With PET-OMAD-S (machine-learned potential), we obtain for PtAg5 (P-62m, No. 189) a heat of formation of 0.02 eV per atom. Calculations on Co5Pd4Ni (P3m1, No. 156) with r²SCAN yield a heat of formation of 0.06 eV per atom.